| Compound | Symmetry | Case | Method | Remark | Result |
|---|---|---|---|---|---|
| TaN(001)/m-HfO2(001)/TaN(001) stack | - | added Al atom (bonded to 1 O at 1.81 Å and 3 N at 1.84 to 1.93 Å; 0.3 Å outside the electrode's outer plane) at Al on Ta's site (0.3 Å outside the electrode's outer plane) in a stack | r²SCAN | one small model of the interface; the stack has a lower, rebuilt form; includes a wider rearrangement of the stack | Bader charge of Al (ground state) 2.48 e |
| TiSi2 | Cmcm | substitutional Al on the Si site, lowest-energy inequivalent site | r²SCAN | - | Bader charge of Al 1.30 e; magnetic moment of Al 0 μB; relaxation volume 2.3 Å³; shortest Al-Si distance 2.53 Å; shortest Al-Ti distance 2.71 Å |
| AlN | - | O–Y defect pair (O_{N}–Y_{Al}), charge state -1 | r²SCAN | - | Bader charge of Al (mean over 2 atoms 2.2 Å from the defect's centre) 2.39 e; Bader charge of Al (one atom 2.5 Å from the defect's centre) 1.33 e; Bader charge of Al (one atom 2.6 Å from the defect's centre) 2.43 e; Bader charge of N (one atom 2.6 Å from the defect's centre) -2.30 e; Bader charge of N (mean over 2 atoms 3.0 Å from the defect's centre) -2.28 e; Bader charge of N (mean over 2 atoms 3.1 Å from the defect's centre) -2.38 e |
| bare monoclinic ZrO2(-111) | - | Al atom (bonded to 2 C and Cl, and to O of the surface) of intact adsorbed AlMe2Cl, coverage 0.75 per nm² | r2SCAN on r2SCAN+rVV10 geometries | - | Bader charge of Al (ground state) 2.35 e; Bader charge of Al (with the core hole, counting its charge) 2.50 e; adsorbate's gain of Bader electrons with the core hole (which overstates the charge transfer) 0.22 |
| cubic Y2O3 | - | Al–F defect pair (Al_{Y}–F_{O}), charge -1, on the Y site with 6 O at 2.25 to 2.33 Å, atom: Al with 3 O at 1.82 to 1.86 Å and 3 Y at 2.96 to 3.02 Å, part of the defect | r²SCAN | - | Bader charge of Al (ground state) 1.39 e |
| clean (110)-oriented GaAs surface | - | Al atom (bonded to 3 C, and to As of the surface) of intact adsorbed AlEt3, adsorbate coverage of 0.74 per nm² | r2SCAN on r2SCAN+rVV10 geometries | partly dissociated, with a bond stretched by over 18% | Bader charge of Al (ground state) 2.20 e; Bader charge of Al (with the core hole, counting its charge) 1.88 e; adsorbate's gain of Bader electrons with the core hole (which overstates the charge transfer) 0.64 |
| clean a-Al2O3 slab | - | surface Al atom (bonded to 3 O, and to S of the adsorbate; 0.2 Å below the adsorbate-free surface's top heavy atom) beside intact adsorbed EtSH, adsorbate coverage of 0.90 per nm² | r2SCAN on r2SCAN+rVV10 geometries | one small patch, and a learned potential made the glass; at best metastable, as a reacted form is lower | Bader charge of Al (ground state) 2.44 e; Bader charge of Al (with the core hole, counting its charge) 2.81 e |
| 4H-SiC | - | Al–vacancy defect pair (Al_{Si}–V_{C}), 4H polytype, charge -1, on the C site with 4 Si at 1.88 to 1.90 Å and the Si site with 4 C at 1.88 to 1.89 Å, atom: Al with 3 C at 1.97 to 2.04 Å, part of the defect | r²SCAN | the ground state's spin is unsure; the vacancy's electrons may be shared out unevenly | Bader charge of Al (ground state) 2.17 e |
| Mo(110)/a-Al2O3/Mo(110) stack with 6.2 extra O atoms per nm² | - | Al atom (bonded to 4 O at 1.77 to 1.88 Å; 2.6 Å from the defect's centre; 2.5 Å into the amorphous Al2O3 from the electrode's outer plane) at H on O's site (1.0 Å outside the electrode's outer plane) in a stack | r²SCAN | one small model of the interface; the stack has a lower, rebuilt form | Bader charge of Al (ground state) 2.48 e; gain of electrons on the atom with a core hole (in the bands within about 1 eV of the Fermi level) 0.08 |
| ordered Hf0.5Zr0.5O2 | Pc | Al–Y defect pair (Al_{Hf}–Y_{Zr}), polar orthorhombic phase, Hf and Zr in alternate (001) planes, charge -2, atom: Al with 6 O at 1.86 to 2.11 Å, part of the defect | r²SCAN | - | Bader charge of Al (ground state) 2.52 e |
| hydroxyl-terminated beta-Ga2O3 (010) surface carrying 5.8 OH/nm² at terminal sites and 5.8 OH/nm² at bridging sites | - | Al atom (in C2H6Al; bonded to 2 C, and to 3 O of the surface) of the adsorbed product of the step O-H* + AlMe3 → O-AlMe2* + CH4, adsorbate coverage of 0.73 per nm² | r2SCAN on r2SCAN+rVV10 geometries | the product may have lower forms | Bader charge of Al (ground state) 2.40 e; Bader charge of Al (with the core hole, counting its charge) 2.62 e; adsorbate's gain of Bader electrons with the core hole (which overstates the charge transfer) 0.30 |
| NbB2 | P6/mmm | substitutional Al on the B site | r²SCAN | - | Bader charge of Al 1.96 e; magnetic moment of Al 0 μB; relaxation volume 10.6 Å³; shortest Al-B distance 1.98 Å; shortest Al-Nb distance 2.54 Å |
| A-type La2O3 | - | Al–O defect pair (Al_{La}–O_{i}), charge -2, atom: Al with 4 O at 1.77 to 1.82 Å, part of the defect | r²SCAN | - | Bader charge of Al (ground state) 2.45 e |
| IrSi | Pnma | vacancy-mediated migration of Al, substitutional on the Si site, paired with a Si vacancy, b < a < c setting | r²SCAN | - | Bader charge of Al (at the transition state) 2.20 e; magnetic moment of Al (at the transition state) 0 μB; relaxation volume (at the transition state) 0.3 Å³; shortest Al-Ir distance (at the transition state) 2.43 Å; shortest Al-Si distance (at the transition state) 2.43 Å |
| bare Al(111) slab | - | surface Al atom (bonded to 6 Al, and to Cl of the adsorbate; 0.3 Å above the adsorbate-free surface's top heavy atom) beside the adsorbed product of the step AlCl3 → AlCl2* + Cl*, adsorbate coverage of 0.91 per nm² | r2SCAN on r2SCAN+rVV10 geometries | the product may have lower forms | Bader charge of Al (ground state) 0.83 e; Bader charge of Al (with the core hole, counting its charge) -0.43 e |
| rutile TiO2 | P4_2/mnm | Al–F defect pair (Al_{Ti}–F_{O}), charge 0, atom: Al with 5 O at 1.87 to 1.94 Å and 1 F at 1.91 Å, part of the defect | r²SCAN | - | Bader charge of Al (ground state) 2.53 e |